- SrThAs2 [R-3m]: r²SCAN+rVV10 average volume per atom 29.3 Å^3/atom
- RuBe2Si [F-43m]: r²SCAN heat of formation -0.11 eV per atom
- Rb2PbO3 [Cmc21]: r²SCAN crystallographic density Dx 5.76 g/cm³, ΔE vs. competing phases -43 meV atom⁻¹, cohesive energy (E_coh) 3.47 eV per atom; vs experiment: Rb2PbO3 (Pnma): density = 5.69 g/cm³ (directly measured, not X-ray density)
- ZnAu2O4 [C2/m], temperature: 900, bands: hse06, carriers: electrons, doping: 19: perturbation theory (r²SCAN) ion-clamped dielectric constant passed to AMSET 7.0
- Tb7HfS12 [Pnnm]: r²SCAN+rVV10 crystallographic density Dx 6.55 g/cm³, ΔE vs. competing phases 18 meV atom⁻¹, electronic DOS g(EF) 0.10 per eV per atom
- CuCdAl3Sb2Te3 [Imm2]: r²SCAN+rVV10 bulk modulus K 53 GPa
- MgVO2 [P4/mmm], temperature: 300: r²SCAN+U (remark: without scattering by spins) lattice thermal conductivity along the most conductive direction at room temperature (BTE, r2SCAN+U) 43.79 W/m-K, κl,avg (300 K, isotopically pure, BTE, r²SCAN+U) 42.65 W/m-K, BTE-calculated LTC along the a axis at room temperature using r2SCAN+U 43.79 W/m-K, lattice contribution to the thermal conductivity along b at room temperature (Peierls–Boltzmann equation, r2SCAN with a Hubbard U correction) 43.79 W/m-K, r²SCAN+U Boltzmann transport lattice thermal conductivity κ_lat along [001] at room temperature 35.75 W/m-K
- Ba6O [R-3]: r²SCAN+rVV10 calculated band gap 0.00 eV
- Al19CrO30 [P1]: HSE06, on the structure from r²SCAN+U, of the electrons alone, at long wavelengths Δn 0.008, refractive index 1.773
- Tc2Os3C (10-10) surface [P63/mmc]: r²SCAN surface energy 2.61 J m⁻²
- Y8Pt8O27 [Cm]: Boltzmann equation in r²SCAN mean relative spectral width of the phonon modes at room temperature from Boltzmann transport theory at the r²SCAN level 1.38 %
- SrOs2Si2 [I4/mmm], gap: HSE06: an index that was given by hand (remark: with an index that was given by hand) mask-induced best-focus difference between two pitches 13.5 nm, thickness for OD 3 at 193 nm 57 nm, dense-line contrast of the mask 92.7 %, optical constant n of the film at a wavelength of 193 nm 1.00, extinction coefficient k of the film at 193 nm 1.99